Simulation summary

[HSE06-D3(BJ) on r2SCAN+rVV10 geometries] one H atom on free-standing monolayer h-BN with a 21.8° tilt grain boundary of pentagons and heptagons containing B–B bonds, the relaxed defect's two sides differ, and one is called the upper, where it lands from above: net spin magnetic moment μs = 1 μ_B
[HSE06] Zn-on-Si substitutional defect near the amorphous SiO2/amorphous InGaZnO4 heterointerface, 2.3 Å into the amorphous SiO2 from interface 1, at a site bonded to 4 O (remark: one site in one model): net magnetic moment (spin only) in charge state +2 = 2 μ_B, Zn–O bond length, the shortest bond of the Zn atom, in charge state +2 = 1.729 Å, net atomic charge on the Zn atom from IAO population analysis, charge state +2 = 1.51 e, Hirshfeld spin population of the most spin-polarized atom, O, charge state +2 = 0.97 μ_B